First-principles data

With HSE06 + Boltzmann transport with a constant mean free path, we obtain for hexagonal Ge1 Li1 Zn1 in P-6m2 (r2SCAN structure) (remark: not checked against measurements) an orbital MR (B ⊥ I, Bλ = 100 T nm, three-axis average) of 1.1 %, an orbital MR (B ⊥ I, Bλ = 1000 T nm, three-axis average) of 36 %, an ordinary (orbital) longitudinal magnetoresistance averaged over three axes at a field–mean-free-path product of 100 T nm of 0.28 % and an ordinary (orbital) longitudinal magnetoresistance averaged over three axes at a field–mean-free-path product of 1000 T nm of 7.5 %.
With r2SCAN + Boltzmann transport with a constant mean free path, we obtain for orthorhombic Ge2 Lu1 in Cmcm (r2SCAN structure, axes c < a < b) (remark: not checked against measurements) an orbital MR (B ⊥ I, Bλ = 100 T nm, three-axis average) of 2.0 %, an orbital MR (B ⊥ I, Bλ = 1000 T nm, three-axis average) of 47 %, an ordinary (orbital) longitudinal magnetoresistance averaged over three axes at a field–mean-free-path product of 100 T nm of 0.94 % and an ordinary (orbital) longitudinal magnetoresistance averaged over three axes at a field–mean-free-path product of 1000 T nm of 20 %.
Calculations on Zr4CuP in P4/mcc (r2SCAN structure) with PBEsol + Boltzmann transport with a constant mean free path (remark: not checked against measurements) yield an orbital MR (B ⊥ I, Bλ = 100 T nm, three-axis average) of 5.0 %, an orbital MR (B ⊥ I, Bλ = 1000 T nm, three-axis average) of 110 %, an ordinary (orbital) longitudinal magnetoresistance averaged over three axes at a field–mean-free-path product of 100 T nm of 2.3 % and an ordinary (orbital) longitudinal magnetoresistance averaged over three axes at a field–mean-free-path product of 1000 T nm of 28 %.
Calculations on Rh6Sn5B2 in P-62m (r2SCAN structure) with LAK + Boltzmann transport with a constant mean free path (remark: not checked against measurements) yield an orbital MR (B ⊥ I, Bλ = 100 T nm, three-axis average) of 3.6 %, an orbital MR (B ⊥ I, Bλ = 1000 T nm, three-axis average) of 83 %, an ordinary (orbital) longitudinal magnetoresistance averaged over three axes at a field–mean-free-path product of 100 T nm of 1.9 % and an ordinary (orbital) longitudinal magnetoresistance averaged over three axes at a field–mean-free-path product of 1000 T nm of 20 %.
With HSE06 + Boltzmann transport with a constant mean free path, we obtain for 3R-Ta2CS2 (r2SCAN structure) (remark: not checked against measurements; without dispersion, so weakly bound layers or chains may lie too far apart) an orbital MR (B ⊥ I, Bλ = 100 T nm, three-axis average) of 1.5 %, an orbital MR (B ⊥ I, Bλ = 1000 T nm, three-axis average) of 52 %, an ordinary (orbital) longitudinal magnetoresistance averaged over three axes at a field–mean-free-path product of 100 T nm of 0.97 % and an ordinary (orbital) longitudinal magnetoresistance averaged over three axes at a field–mean-free-path product of 1000 T nm of 27 %.
Calculations on hexagonal Cu1 Li2 P1 in P63/mmc (r2SCAN structure) with LAK + Boltzmann transport with a constant mean free path (remark: not checked against measurements) yield an orbital MR (B ⊥ I, Bλ = 100 T nm, three-axis average) of 2.4 %, an orbital MR (B ⊥ I, Bλ = 1000 T nm, three-axis average) of 63 %, an ordinary (orbital) longitudinal magnetoresistance averaged over three axes at a field–mean-free-path product of 100 T nm of 0.12 % and an ordinary (orbital) longitudinal magnetoresistance averaged over three axes at a field–mean-free-path product of 1000 T nm of 2.2 %.
Calculations on PdHg in P213 (r2SCAN structure) with HSE06 + Boltzmann transport with a constant mean free path (remark: not checked against measurements) yield an orbital MR (B ⊥ I, Bλ = 100 T nm, three-axis average) of 2.6 %, an orbital MR (B ⊥ I, Bλ = 1000 T nm, three-axis average) of 63 %, an ordinary (orbital) longitudinal magnetoresistance averaged over three axes at a field–mean-free-path product of 100 T nm of 2.0 % and an ordinary (orbital) longitudinal magnetoresistance averaged over three axes at a field–mean-free-path product of 1000 T nm of 42 %.
Calculations on cubic Ir1 Sc2 in Fd-3m (r2SCAN structure) with r2SCAN + Boltzmann transport with a constant mean free path (remark: not checked against measurements) yield an orbital MR (B ⊥ I, Bλ = 100 T nm, three-axis average) of 2.7 %, an orbital MR (B ⊥ I, Bλ = 1000 T nm, three-axis average) of 61 %, an ordinary (orbital) longitudinal magnetoresistance averaged over three axes at a field–mean-free-path product of 100 T nm of 1.3 % and an ordinary (orbital) longitudinal magnetoresistance averaged over three axes at a field–mean-free-path product of 1000 T nm of 17 %.
Calculations on tetragonal Bi1 O2 Y2 in I4/mmm (r2SCAN structure) with r2SCAN + SOC + Boltzmann transport with a constant mean free path (remark: not checked against measurements) yield an orbital MR (B ⊥ I, Bλ = 100 T nm, three-axis average) of 0.39 %, an orbital MR (B ⊥ I, Bλ = 1000 T nm, three-axis average) of 21 %, an ordinary (orbital) longitudinal magnetoresistance averaged over three axes at a field–mean-free-path product of 100 T nm of 0.075 % and an ordinary (orbital) longitudinal magnetoresistance averaged over three axes at a field–mean-free-path product of 1000 T nm of 2.1 %.
Calculations on Ni3N in P6322 (r2SCAN structure) with PBEsol + Boltzmann transport with a constant mean free path (remark: not checked against measurements) yield an orbital MR (B ⊥ I, Bλ = 100 T nm, three-axis average) of 0.85 %, an orbital MR (B ⊥ I, Bλ = 1000 T nm, three-axis average) of 23 %, an ordinary (orbital) longitudinal magnetoresistance averaged over three axes at a field–mean-free-path product of 100 T nm of 0.29 % and an ordinary (orbital) longitudinal magnetoresistance averaged over three axes at a field–mean-free-path product of 1000 T nm of 7.8 %.
Calculations on tetragonal Hg2 Mg1 in I4/mmm (r2SCAN structure) with LAK + Boltzmann transport with a constant mean free path (remark: not checked against measurements) yield an orbital MR (B ⊥ I, Bλ = 100 T nm, three-axis average) of 1.9 %, an orbital MR (B ⊥ I, Bλ = 1000 T nm, three-axis average) of 45 %, an ordinary (orbital) longitudinal magnetoresistance averaged over three axes at a field–mean-free-path product of 100 T nm of 1.2 % and an ordinary (orbital) longitudinal magnetoresistance averaged over three axes at a field–mean-free-path product of 1000 T nm of 20 %.
Calculations on rhombohedral As2 Na1 Sn2 in R-3m (r2SCAN structure) with r2SCAN + Boltzmann transport with a constant mean free path (remark: not checked against measurements; without dispersion, so weakly bound layers or chains may lie too far apart) yield an orbital MR (B ⊥ I, Bλ = 100 T nm, three-axis average) of 0.92 %, an orbital MR (B ⊥ I, Bλ = 1000 T nm, three-axis average) of 40 %, an ordinary (orbital) longitudinal magnetoresistance averaged over three axes at a field–mean-free-path product of 100 T nm of 0.53 % and an ordinary (orbital) longitudinal magnetoresistance averaged over three axes at a field–mean-free-path product of 1000 T nm of 21 %.
Calculations on ZrGa2 in Cmmm (r2SCAN structure, axes a < c < b) with r2SCAN + Boltzmann transport with a constant mean free path (remark: not checked against measurements) yield an orbital MR (B ⊥ I, Bλ = 100 T nm, three-axis average) of 2.3 %, an orbital MR (B ⊥ I, Bλ = 1000 T nm, three-axis average) of 54 %, an ordinary (orbital) longitudinal magnetoresistance averaged over three axes at a field–mean-free-path product of 100 T nm of 1.0 % and an ordinary (orbital) longitudinal magnetoresistance averaged over three axes at a field–mean-free-path product of 1000 T nm of 18 %.
Calculations on LiMgPdSn in F-43m (r2SCAN structure) with r2SCAN + SOC + Boltzmann transport with a constant mean free path (remark: not checked against measurements) yield an orbital MR (B ⊥ I, Bλ = 100 T nm, three-axis average) of 0.51 %, an orbital MR (B ⊥ I, Bλ = 1000 T nm, three-axis average) of 20 %, an ordinary (orbital) longitudinal magnetoresistance averaged over three axes at a field–mean-free-path product of 100 T nm of 0.42 % and an ordinary (orbital) longitudinal magnetoresistance averaged over three axes at a field–mean-free-path product of 1000 T nm of 17 %.
Calculations on YNiIn in P-62m (r2SCAN structure) with HSE06 + Boltzmann transport with a constant mean free path (remark: not checked against measurements) yield an orbital MR (B ⊥ I, Bλ = 100 T nm, three-axis average) of 2.8 %, an orbital MR (B ⊥ I, Bλ = 1000 T nm, three-axis average) of 53 %, an ordinary (orbital) longitudinal magnetoresistance averaged over three axes at a field–mean-free-path product of 100 T nm of 1.3 % and an ordinary (orbital) longitudinal magnetoresistance averaged over three axes at a field–mean-free-path product of 1000 T nm of 20 %.
With r2SCAN + Boltzmann transport with a constant mean free path, we obtain for monoclinic In1 Pt1 in C2/m (r2SCAN structure, axes b < c < a) (remark: not checked against measurements) an orbital MR (B ⊥ I, Bλ = 100 T nm, three-axis average) of 2.3 %, an orbital MR (B ⊥ I, Bλ = 1000 T nm, three-axis average) of 57 %, an ordinary (orbital) longitudinal magnetoresistance averaged over three axes at a field–mean-free-path product of 100 T nm of 1.4 % and an ordinary (orbital) longitudinal magnetoresistance averaged over three axes at a field–mean-free-path product of 1000 T nm of 30 %.